Calculated properties

When the reaction Ru(C6H6)(tmm)* → Ru(C6H6)* + tmm* on Ru(0001) precovered with 10.1 H per nm² (1.59 nm² cell, tmm: trimethylenemethane) is calculated with harmonic transition-state theory on RPBE//rev-vdW-DF2 (remark: the barrier may be too high, as the path starts above the reactants' lowest state; the search may have missed a lower arrangement of the layer; the path may rise further; only an estimate, as no saddle converged; may be too fast, as any rise to the separated fragments isn't counted; the reactant is unbound in this method, so this means little), the 200 °C forward rate constant, log10(k/s⁻¹) is 8.7, the 300 °C forward rate constant, log10(k/s⁻¹) is 9.4 and the 400 °C forward rate constant, log10(k/s⁻¹) is 9.9.

We ran harmonic transition-state theory on r²SCAN+rVV10//rev-vdW-DF2 on *CCCH2O → *CH2CC + *O over Ir(100) (remark: the same calculation in rev-vdW-DF2 missed its lab check on barriers) and found that its 200 °C forward rate constant, log10(k/s⁻¹) is 4.5, its 300 °C forward rate constant, log10(k/s⁻¹) is 6.1, its 400 °C forward rate constant, log10(k/s⁻¹) is 7.2 and its log10 of the reverse rate constant in s⁻¹ at 300 °C, per site at unit coverages is 0.8.

When the Rh(CH3)(PF3)2 + H → Rh(PF3)2 + CH4 reaction with all species adsorbed on Rh(100) is calculated with harmonic transition-state theory on RPBE//rev-vdW-DF2 (remark: a bond is so stretched that an adsorbate may be little more than its pieces; the barrier may be far too high, as the path may not begin at the reactant's lowest pose), the log10 of the forward reaction rate per site in s⁻¹ at unit coverages and 200 °C is 7.4, the log10 of the forward reaction rate per site in s⁻¹ at unit coverages and 300 °C is 8.4 and the log10 of the forward reaction rate per site in s⁻¹ at unit coverages and 400 °C is 9.2.